Calculated properties

Si-terminated CoSi₂(111) surface with one Si atom at 6.1 Å depth replaced by Ti | RPBE on rescaled rev-vdW-DF2 geometries (remark: the same calculation in rev-vdW-DF2 missed its lab check on pure metals; the thin clean slab is slightly more stable with its upper planes slid) | formation energy of substitutional Ti on the Si site (referenced to the elemental solids): -0.17 eV
phosphorus substituting for molybdenum at the (211) twin boundary in C11b MoSi₂, A = 0.85 nm² per solute | DFT (PBEsol) (remark: not checked against measurements; the solute relaxes over 1 Å off that site) | E_seg at the most stable segregation site, relative to a substitutional site in bulk MoSi₂ (negative if bound): -2.30 eV
amorphous Ta₂O₅ with 4.7 OH/nm², (ethylcyclopentadienyl)(pyrrolyl)ruthenium adsorbed, 1.27 nm² surface unit cell | HSE06-D3(BJ)//r²SCAN+rVV10 (remark: not checked against measurements; one patch of a glass that a learned potential made; the slab has a lower form) | E_ads of the molecule (negative = bound): -2.18 eV
tetragonal BaTiO3 (P4mm), interstitial Ru | G₀W₀@r²SCAN + r²SCAN relaxation energies (remark: the perfect host is probably unstable at 0 K; a lower state may be missing; less sure for a partly filled d or f shell; the host's gap is unsure; not converged with the cell's size; not checked against measurements) | (+/0) donor level above the valence band: 2.80 eV
amorphous In-Zn oxide (In:Zn = 1:3), Zn atom (bonded to 4 O; 2.40 Å from the defect) at an O vacancy (charge 0; the missing O was bonded to 1 In and 3 Zn; nearest metals Zn at 1.7 Å, In at 1.9 Å, Zn at 2.1 Å, Zn at 2.4 Å and Zn at 3.2 Å) | HSE06 on r²SCAN geometries (remark: such values missed their lab check; a learned potential made the glass; it may ionize in a larger cell; the sign means little, as η is near 1) | ⁶⁷Zn C_Q: -27.3 MHz
CHCHCHCH* fragmentation step giving CHCHCH* + CH* on a θ-CuAl₂(001) slab terminated by Al | RPBE//rev-vdW-DF2 | reaction barrier measured from the adsorbed reactant: 1.12 eV
gas-phase dissociative ionization e⁻ + GeHMeCl2 → GeHCl2 + CH3⁺ + 2 e⁻ | r²SCAN-D4//ωB97X-D3(BJ) (remark: not checked against measurements) | thermodynamic threshold (T = 0 K): 13.24 eV
the reaction Co(CH2CHCH2)(CO)2* → Co(CO)2* + CH2CHCH2* on Co/Si-terminated CoSi(100) | optB88-vdW//rev-vdW-DF2 (remark: the same calculation in rev-vdW-DF2 missed its lab check) | reaction barrier measured from the adsorbed reactant: 0.66 eV
adsorbed Ni monomer on fully H-capped Si(111) (one H per topmost Si), surface reaction allowed | r²SCAN+rVV10 (remark: this method missed its lab check; an atom lies within the surface; it reacts with the surface, and a lower structure may well be missing) | energy released on adsorbing a free atom from vacuum (positive if exothermic): 3.97 eV
titanium-doped rocksalt GaN, dopant site fraction 18.8%, compensating cation-vacancy site fraction 6.25%, zero stress, one Ga₃₆Ti₉N₄₈ special quasirandom structure (SQS) | DFT-LDA (remark: the same calculation in r2SCAN+rVV10 missed its lab check) | energy relative to the wurtzite phase: 449.2 meV per formula unit
amorphous Al₂O₃ with 7.2 OH/nm², reaction MoCl5 → MoCl4* + Cl* at a full inhibitor layer of butanoic acid (bound by nPrCOOH + OH* → C4H7O2* + H2O; 4.5 per nm²), less one molecule per cell,, 1.11 nm² surface unit cell | rev-vdW-DF2//r²SCAN+rVV10 (remark: not checked against measurements; one patch of a glass that a learned potential made; the reference layer relaxed to a lower form; the slab has a lower form) | ΔE, separated reactants → adsorbed products: -0.09 eV
aqueous half-reaction [MoO2F2(OH)]⁻ + H2O + e⁻ ⇌ [MoOF2(OH)3]²⁻ | r²SCAN-D4/SMD//B3LYP-D4 with no outer waters and a literature proton hydration energy (remark: the same calculation in ωB97M-V/SMD missed its lab check; the method's mean absolute error on like measurements is 0.26 V) | standard reduction potential vs. SHE: -1.06 V